Computed values

At the r2SCAN level, Rh₃Y₃Si₂ (space group Pnma) shows a mean Bader effective charge Q_B of Y of 1.67 e, a mean Bader effective charge Q_B of Rh of -1.58 e and a mean Bader effective charge Q_B of Si of -0.13 e.
According to HSE06, ScAgBaSe₃ (space group P2₁/m) has a calculated minimum vertical gap between the valence and conduction bands of 1.53 eV and a calculated band-gap energy (incl. SOC) of 1.38 eV.